Computed values

| formula | system | functional | remark | result |
|---|---|---|---|---|
| methylated amorphous SiO₂ with 2.8 Si-CH₃/nm² and 1.4 OH/nm² (model of SiOCH) | reaction O-H* + Ru(EtCp)(NC4H4) → O-Ru(NC4H4)* + EtCpH (Ru(EtCp)(NC4H4) = (ethylcyclopentadienyl)(pyrrolyl)ruthenium), 1.45 nm² supercell | r2SCAN+rVV10 | this method missed its lab check on barriers; a lower path may exist; one patch of a glass that a learned potential made; the slab may have a lower form | surface reaction barrier starting from the adsorbed state 2.38 eV; transition-state energy relative to the separated reactants 1.32 eV |
| (2×1) Si(100) with H on every dimer atom, one each | etch step H(g) → H (on its neighbour Si), with none of the surface's bonds parted (the first reaction of H• near the Si-Si back bond of (*Si)2SiH2; once the site has reacted with 1 H2), 1.18 nm² surface cell | r2SCAN+rVV10 | this method missed its lab check on barriers; another bond may react more easily; no saddle was found; semilocal DFT tends to lower or remove radicals' barriers | forward activation energy, relative to the initial state (IS) 0.00 eV |